With r2SCAN+rVV10, we obtain for the reaction Ru(tmm)(CO)3 → Ru(tmm)(CO)2* + CO* (Ru(tmm)(CO)3 = tricarbonyl(trimethylenemethane)ruthenium) at a full inhibitor layer of bis(dimethylamino)dimethylsilane (bound by SiMe2(NMe2)2 → SiC6H17N2* + ½ H2; 0.7 per nm²) on clean Co(0001) surface (1.47 nm² surface unit cell) (remark: not checked against measurements; from a constrained structure, not a true saddle) a transition-state energy (relative to the separated reactants) of -2.48 eV and a shift of the transition-state energy by the inhibitor (inhibited less uninhibited surface, each at its best site) of 0.19 eV.

With CCSD(T)//ωB97X-D3(BJ), we obtain for the gas-phase dissociative electron attachment e⁻ + ZrF(NMe2) → Zr(NMe2)⁻ + F (remark: not checked against measurements; a ground state's spin is unsure) a thermochemical threshold energy at 0 K of 6.13 eV.

Calculations on the band of the umbrella of SiH3 bonded to Ge (one mode per cell) at the reacting site after the step SiH4(g) → SiH3* + H* (at two bonded surface atoms (bare Ge and bare Ge)) on otherwise H-covered Ge(110) (1.4 nm² cell) with r2SCAN+rVV10 (remark: the product may have lower forms) yield a harmonic wavenumber of 853 cm-1 and a harmonic wavenumber with D in place of H of 631 cm-1.

With r2SCAN meta-GGA, we obtain for polar orthorhombic (Pca21) ZrO2 with In on 6.25% of the cation sites and Nb on 6.25% of the cation sites (stress-free, one quasi-random Zr28In2Nb2O64 cell, uniform polarization reversal through the tetragonal structure) (remark: the same calculation in r2SCAN+rVV10 missed its lab check; real films switch at far lower fields) an intrinsic coercive field from the path's steepest slope (forward) of 8.6 MV/cm and an intrinsic coercive field from the path's steepest slope (backward) of 9.1 MV/cm.

With PBEsol + Boltzmann transport with a constant mean free path, we obtain for orthorhombic thallium palladium selenide (Tl₂PdSe₂) (#55) (relaxed using the r2SCAN functional, c the shortest axis and b the longest) (remark: the same calculation in r2SCAN missed its lab check; without dispersion, so weakly bound layers or chains may lie too far apart; it has a gap, or nearly one, in some functional, so may be no metal; so anisotropic that a polycrystal's value can lie far from the mean) an apparent carrier density from the size of the mean Hall coefficient at 295 K of 0.0699 ×10²² cm⁻³ and a Hall mobility at 295 K per nm of mean free path of 6.92 cm²/(V s).

With DFT (PBEsol), we obtain for perovskite SrTiO₃ with 2 substitutional Ga_Ti and 1 V_O in 8 formula units (cell relaxed to zero stress, most favorable configuration found, in space group Pm) (remark: not checked against measurements; its symmetry isn't settled) a lowest zone-center optical phonon (39-atom cell, no LO-TO splitting) of 21 cm-1 and a highest zone-center optical phonon (39-atom cell, no LO-TO splitting) of 834 cm-1.

With r2SCAN-D4//ωB97X-D3(BJ), we obtain for the gas-phase dissociative ionization e⁻ + TiO(OH)2 → Ti(OH)2 + O⁺ + 2 e⁻ (remark: not checked against measurements) a thermochemical threshold energy at 0 K of 20.77 eV.

Calculations on the gas-phase dissociation NbCl5 → NbCl4 + Cl with CCSD(T)//ωB97X-D3(BJ) (remark: not checked against measurements) yield a bond dissociation energy at 0 K of 2.88 eV.

With HSE06 on r2SCAN geometries, we obtain for an O atom (neighbours Ga at 1.82 Å (which has 4 O), Zn at 1.94 Å (4 O), In at 2.07 Å (4 O); 3.28 Å from the defect) at an O vacancy (charge +1; the missing O was bonded to 2 In and 1 Ga; nearest metals Ga at 1.9 Å, In at 1.9 Å, In at 2.5 Å, Zn at 3.2 Å and In at 3.5 Å) in reduced-density amorphous InGaZnO₄ (ρ = 5.53 g cm⁻³) (remark: a learned potential made the glass; this form is never the stable one in HSE06) a net s spin on the atom (in its PAW sphere) of 0.004 electrons and a net p spin on the atom (in its PAW sphere) of 0.044 electrons.

With RPBE, we obtain for P_Al at the Σ5 (310)[001] STGB in L1₂ Al₃Sc (one solute per 1.06 nm² of boundary area) (remark: not checked against measurements) a Rice-Wang change in the work of separation per solute atom (negative if embrittling) (solute at its most stable site on either fracture surface) of -0.63 eV.

With RPBE//r2SCAN+rVV10, we obtain for the etch step *GaF3 + HF(g) → *GaF3-F + H (on 1 O) (HF splitting its H-F bond) on fluorinated β-Ga2O3(010), with 2.9 terminal F and 8.7 bridging F per nm² (1.37 nm² supercell) (remark: not checked against measurements; the surface is metastable, as it has a lower form) an activation barrier (from the adsorbed state) of 1.10 eV, a transition-state energy (relative to the separated reactants) of 0.39 eV and a reverse barrier of 0.72 eV.

With ωB97X-D3(BJ), we obtain for the gas-phase ligand exchange WH2Cp2 + Al(CH3)3 → WH(CH3)Cp2 + AlH(CH3)2 an activation entropy at 298 K and 1 bar (from separated reactants, singlet path) of -192.5 J/(mol K) and a zero-point contribution to the activation enthalpy (from separated reactants, singlet path) of 5.4 kJ/mol.

Calculations on *MoOBr₄ → *MoBr₄ + *O on t-MoSi₂(112) (tetragonal phase, Si-terminated) with rev-vdW-DF2 (remark: this method missed its lab check; the surface itself rearranges; a lower path, on which other bonds change too, may exist; only an estimate, as no saddle converged) yield an activation barrier from the adsorbed reactant of 0.33 eV.

Calculations on N at the 70° (10 6̄ 4̄ 1)/(8 6̄ 2̄ 9̄) asymmetric GB in hcp Ru (lowest-energy decoration found, 3.97 solute atoms per nm²) with r2SCAN meta-GGA (remark: not checked against measurements; the solute changed the boundary's structure; a lower structure may exist) yield a segregation energy from its most stable site in bulk Ru (negative if bound) (mean per solute atom) of -2.00 eV.

Calculations on *CH₃OH → *CH₂OH + *H over Mo(321) with rev-vdW-DF2 yield a C-H distance in the transition state (breaking bond) of 1.49 Å, a magnitude of the transition state's imaginary frequency (rigid slab) of 1009 cm-1, a net Bader charge on the adsorbate in the transition state of -0.35 e and a zero-point correction to the forward barrier of -0.17 eV.

Calculations on the gas-phase dissociation Ni(MeCp)(OH) → Ni(MeCp) + OH with ωB97M-V//ωB97X-D3(BJ) (remark: not checked against measurements) yield a bond dissociation energy at 0 K of 4.03 eV.